Q: What does r2SCAN give for orthorhombic BaCaPt₁₀ (Pmmm, No. 47)?
A: The magnitude of the Ca quadrupole coupling constant is 3.17 MHz and the highest ν_NQR(Ca) is 0.679 MHz.

Task: estimate the r2SCAN result for La2Co2Ga2N (C2/m).
Answer: magnitude of the Co quadrupole coupling constant 24.2 MHz, highest ν_NQR(Co) 5.04 MHz, main component V_zz of the EFG tensor at Ga 6.46 ×10²¹ V/m², quadrupole asymmetry parameter for gallium 0.78, magnitude of the Ga quadrupole coupling constant 26.7 MHz and highest ν_NQR(Ga) 14.6 MHz

Q: What does r2SCAN give for trigonal KGaSiO₄ (P31c, No. 159)?
A: The magnitude of the Ga quadrupole coupling constant is 8.19 MHz, the highest ν_NQR(Ga) is 4.09 MHz, the main component V_zz of the EFG tensor at Si is 0.26 ×10²¹ V/m² and the quadrupole asymmetry parameter for silicon is 0.00.

Task: estimate the r²SCAN+rVV10 result for triclinic C₃H₄LiN₇O (P-1, No. 2).
Answer: magnitude of the O quadrupole coupling constant 6.66 MHz and highest ν_NQR(O) 1.77 MHz

Q: What does r2SCAN give for Na2Cu2ThSe4 (C2/m)?
A: The magnitude of the Cu quadrupole coupling constant is 8.29 MHz, the highest ν_NQR(Cu) is 4.20 MHz, the main component V_zz of the EFG tensor at Th is 7.91 ×10²¹ V/m², the quadrupole asymmetry parameter for thorium is 0.09, the magnitude of the Th quadrupole coupling constant is 595 MHz and the highest ν_NQR(Th) is 178 MHz.

Task: estimate the r²SCAN+U+rVV10 result for monoclinic Bi₂MnBr₈ (C2/m, No. 12).
Answer: magnitude of the Mn quadrupole coupling constant 11.4 MHz and highest ν_NQR(Mn) 3.29 MHz

Task: estimate the r2SCAN result for cubic La₁₂Ni₆P (Im-3, No. 204).
Answer: magnitude of the Ni quadrupole coupling constant 27.6 MHz, highest ν_NQR(Ni) 14.2 MHz and main component V_zz of the EFG tensor at P 0.00 ×10²¹ V/m²

Task: estimate the r2SCAN result for orthorhombic ZrTi₂Sb (Cmcm, No. 63).
Answer: magnitude of the Sb quadrupole coupling constant 19.0 MHz and highest ν_NQR(Sb) 5.71 MHz